{"compound": "Pt2Si3", "space_group": "P63/mmc", "method": "SOGGA", "density of states within about 0.4 eV of the Fermi energy [states/eV per atom]": 0.276}
{"compound": "Sn3Ge4C", "space_group": "R3m", "method": "r2SCAN", "average volume per atom [Å3/atom]": 23.8}
{"compound": "Hf2Mn3Ge4", "space_group": "Fmmm", "method": "PBEsol", "lattice parameter along the a axis [Å]": 5.063, "lattice parameter b [Å]": 8.779, "cell parameter along the c axis [Å]": 11.96, "calculated density [g cm⁻³]": 10.15, "average distance from each atom to its closest neighbor [Å]": 2.520, "mean nearest-neighbour (NN) distance of hafnium for a coordination number of 15 [Å]": 2.962}
{"compound": "V6WMo", "space_group": "Amm2", "system": "manganese on the molybdenum site, 1 in 4", "method": "r2SCAN", "density of states within about 0.4 eV of the Fermi energy [states/eV per atom]": 1.199}
{"compound": "MnCo3Al4", "space_group": "P4/mmm", "system": "(110) surface, 10.0 Å film", "method": "WC", "remark": "doubtful: it includes the strain energy of another functional's geometry", "E_surf [J/m²]": 2.41}
{"compound": "Sc8Si3Te4Se", "space_group": "R-3m", "system": "Bi substituting for Sc (next to 3 Si and 3 Te), 1 in 16", "method": "r²SCAN+SOC", "remark": "doubtful: it includes the strain energy of another functional's geometry", "ΔE_sub [eV]": 3.12}
{"compound": "SrNi3Si2", "space_group": "P63/mmc", "system": "neutral silicon vacancy, 36-atom cell, from the pure elements", "method": "MACE-MPA-0 (machine-learned potential)", "formation enthalpy [eV]": 2.47}
{"compound": "Li2Cu2TiS4", "space_group": "I-42m", "system": "(001) surface, 16.8 Å film", "method": "HISS", "computed energy band gap [eV]": 3.10}
{"compound": "SnGe3Se3Te", "space_group": "R3m", "system": "(11-20) surface, 8.1 Å film", "method": "LDA", "remark": "doubtful: it includes the strain energy of another functional's geometry", "E_surf [J/m²]": 0.43}
{"compound": "CaBi2O4", "space_group": "R-3m", "system": "ultrathin sheet, 1 layer", "method": "r²SCAN+rVV10", "cleavage energy E_cl [J/m²]": 0.28}
{"compound": "ScCuZrSe4", "space_group": "Imma", "system": "cadmium on the scandium site, 1 in 4", "method": "r²SCAN+D3(BJ)-ATM", "ΔE_sub [eV]": 4.19}
{"compound": "InGa5P4As2", "space_group": "C222", "system": "tin on the gallium site (site 1 of 3), 1 in 10", "method": "r2SCAN", "lattice parameter along the a axis [Å]": 5.687, "lattice parameter b [Å]": 16.80, "cell parameter along the c axis [Å]": 5.669, "average distance from the dopant site to its 4 nearest neighbors [Å]": 2.609, "atomic volume change ΔΩ/Ω_0 [%]": 2.941}
{"compound": "AlB6N7", "space_group": "C2", "system": "neutral nitrogen vacancy (site 3 of 4), 56-atom cell", "method": "mBEEF", "net spin magnetic moment per cell [μ_B]": 0.999, "largest atomic spin magnetic moment [μ_B]": 0.138}
{"compound": "Sr2PtZn", "space_group": "Amm2", "system": "mercury on the zinc site, 1 in 6", "method": "PET-OMat-S (machine-learned potential)", "ΔE_sub [eV]": -0.20}
{"compound": "Fe3PtNi4", "space_group": "R-3m", "system": "neutral iron antisite on the platinum site, 32-atom cell", "method": "N12", "density of states within about 0.4 eV of the Fermi energy [states/eV per atom]": 1.146, "near-E_F spin polarization [%]": -57.79, "net spin magnetic moment per cell [μ_B]": 44.17, "largest atomic spin magnetic moment [μ_B]": 2.604}
{"compound": "Ba6Ga5N", "space_group": "R-3c", "system": "cadmium on the gallium site (4-fold site), 1 in 10", "method": "r²SCAN+SOC", "remark": "doubtful: it includes the strain energy of another functional's geometry", "ΔE_sub [eV]": 0.62}
{"compound": "NbCo2Ni", "space_group": "R-3m", "method": "PBEsol", "remark": "without LO-TO splitting", "highest optical phonon frequency at Γ [cm-1]": 294}
{"compound": "Be2Hf", "space_group": "P6/mmm", "system": "(11-20) surface, 3.8 Å film", "method": "optB86b-vdW", "computed energy band gap [eV]": 0.00}
{"compound": "BaAu2GeTe4", "space_group": "I222", "system": "tin on the germanium site, 1 in 4", "method": "HSE06", "remark": "doubtful", "computed maximum bandgap in the neighbourhood of the Fermi energy [eV]": 0.478}
{"compound": "BaAu2Ga2", "space_group": "I4/mmm", "method": "r2SCAN", "density of states within about 0.4 eV of the Fermi energy [states/eV per atom]": 0.497}
{"compound": "Sr2NiCu", "space_group": "R3m", "system": "(11-20) surface, 4.2 Å film", "method": "MACE-MPA-0 (machine-learned potential)", "E_surf [J/m²]": 0.55}
{"compound": "NbRhPt3", "space_group": "Cmcm", "system": "(001) surface, 3.9 Å film", "method": "HSE06", "density of states within about 0.2 eV of the Fermi energy [states/eV per atom]": 0.505}
{"compound": "ScNi2Cu4", "space_group": "I4/mmm", "system": "(101) surface, 3.7 Å film", "method": "PBEsol", "computed energy band gap [eV]": 0.00}
{"compound": "PbBi3Fe3TiO12", "space_group": "P1", "system": "neutral oxygen vacancy (site 11 of 12), 40-atom cell", "method": "PBEsol", "remark": "not the ground state", "net spin magnetic moment per cell [μ_B]": 28, "largest atomic spin magnetic moment [μ_B]": 3.599}
{"compound": "Al3As2Sb", "space_group": "P1", "system": "germanium on the aluminum site (site 4 of 6), 1 in 12", "method": "HSE06", "computed maximum bandgap in the neighbourhood of the Fermi energy [eV]": 0.482, "computed electronic gap between occupied and empty levels [eV]": 0.000}
{"compound": "Rh3Zn", "space_group": "P63/mmc", "system": "neutral hydrogen interstitial defect, 24-atom cell, Rh-rich", "method": "r2SCAN", "formation enthalpy [eV]": 0.01}
{"compound": "Zr2GaN", "space_group": "R3m", "system": "(11-20) surface, 6.4 Å film", "method": "r2SCAN", "density of states within about 0.2 eV of the Fermi energy [states/eV per atom]": 0.683}
{"compound": "CsAlCl4", "space_group": "Pnma", "method": "DD-RSH-CAM", "computed maximum bandgap in the neighbourhood of the Fermi energy [eV]": 9.497, "computed electronic gap between occupied and empty levels [eV]": 9.497}
{"compound": "In4N3As", "space_group": "P3m1", "system": "neutral N vacancy (site 1 of 3), 32-atom cell", "method": "r2SCAN", "average outward displacement of the defect's nearest neighbors [Å]": -0.085, "largest host-atom relaxation distance [Å]": 0.181}
{"compound": "Sr4IrPd", "space_group": "C2/c", "system": "(001) surface, 12.8 Å film", "method": "r2SCAN", "E_surf [J/m²]": 0.40}
{"compound": "SbAuF6", "space_group": "P-1", "method": "PBEsol", "computed maximum bandgap in the neighbourhood of the Fermi energy [eV]": 1.424, "computed electronic gap between occupied and empty levels [eV]": 1.424}
{"compound": "La2SbO2", "space_group": "I4/mmm", "system": "(100) surface, 8.0 Å film", "method": "r2SCAN", "remark": "doubtful", "work function φ [eV]": 3.00}